| compound | symmetry | theory | lowest zone-center optical phonon frequency (negative if imaginary) [cm^-1] |
|---|---|---|---|
| HfTi2N3 | P-3m1 | MACE-MPA-0 (machine-learned potential) | 117.5 |